First-principles data

| Compound | Symmetry | Case | Functional | Remark | Result |
|---|---|---|---|---|---|
| orthorhombic Sc(TeO₃)F | Pnna | native oxygen interstitial | HSE | further charges may be stable | transition level above valence band (0/-2) 2.19 eV; transition level below conduction band (0/-2) 2.40 eV |
| kyanite-type Al₂GeO₅ | - | antimony on the germanium site, 2i site at (0.21, 0.7, 0.07) | HSE | - | transition level above valence band (+1/0) 3.97 eV; transition level below conduction band (+1/0) 2.07 eV; transition level above valence band (0/-1) 4.34 eV; transition level below conduction band (0/-1) 1.70 eV |